{"formula": "tetragonal AgMg2GaSe4", "sg": "I-42m", "xc": "DD-RSH-CAM", "bandgap calculated with the DD-RSH-CAM functional [eV]": 3.18}